Simulation summary

When GaCrSbO6 in P4_2nm, No. 102 is calculated with r2SCAN+U and HSE06, the square of the largest thickness-shear coupling factor k is 0.3 %, the maximum e31,f is 0.30 C m⁻² and the (e31,f²/ε)_max is 0.48 GPa. We ran DFT-r2SCAN on ordered inverse spinel magnesium orthostannate in P4_122, No. 91 and found that its square of the largest thickness-shear coupling factor k is 0.0 %, its maximum e31,f is 0.01 C m⁻² and its (e31,f²/ε)_max is 0 GPa. When Bi3W2SbO12 in P1, No. 1 is calculated with DFT-r2SCAN, the square of the largest thickness-shear coupling factor k is 42.9 %, the maximum e31,f is 4.53 C m⁻² and the (e31,f²/ε)_max is 22.9 GPa. We ran DFT-r2SCAN on lithium triniobate in Cm, No. 8 and found that its square of the largest thickness-shear coupling factor k is 12.5 %, its maximum e31,f is 2.73 C m⁻² and its (e31,f²/ε)_max is 30.8 GPa. When La3Au3Bi4 in I-43d, No. 220 is calculated with r2SCAN+rVV10 and r2SCAN, the square of the largest thickness-shear coupling factor k is 1.2 %, the maximum e31,f is 0.42 C m⁻² and the (e31,f²/ε)_max is 0.59 GPa. We ran r2SCAN+rVV10 and r2SCAN on KYGeS4 in P21 and found that its square of the largest thickness-shear coupling factor k is 1.0 %, its maximum e31,f is 0.17 C m⁻² and its (e31,f²/ε)_max is 0.36 GPa. When MgInGaO4 in R3m is calculated with DFT-r2SCAN, the square of the largest thickness-shear coupling factor k is 4.2 %, the maximum e31,f is 0.65 C m⁻² and the (e31,f²/ε)_max is 4.4 GPa. We ran DFT-r2SCAN on disodium metasilicate in Cmc2_1, No. 36 and found that its square of the largest thickness-shear coupling factor k is 4.3 %, its maximum e31,f is 0.36 C m⁻² and its (e31,f²/ε)_max is 2.2 GPa. We ran r2SCAN+U and HSE06 on NiTi(PO4)2 in R3, No. 146 and found that its square of the largest thickness-shear coupling factor k is 0.3 %, its maximum e31,f is 0.11 C m⁻² and its (e31,f²/ε)_max is 0.14 GPa. We ran r2SCAN and HSE06 on CuGaAlO4 in P4_122, No. 91 and found that its square of the largest thickness-shear coupling factor k is 0.0 %, its maximum e31,f is 0.06 C m⁻² and its (e31,f²/ε)_max is 0.04 GPa. When Sr6Nb2O11 in P1, No. 1 is calculated with DFT-r2SCAN, the square of the largest thickness-shear coupling factor k is 0.5 %, the maximum e31,f is 0.23 C m⁻² and the (e31,f²/ε)_max is 0.34 GPa. We ran DFT-r2SCAN on hafnium(IV) oxide in Pca2_1, No. 29 and found that its square of the largest thickness-shear coupling factor k is 1.9 %, its maximum e31,f is 1.47 C m⁻² and its (e31,f²/ε)_max is 10.9 GPa.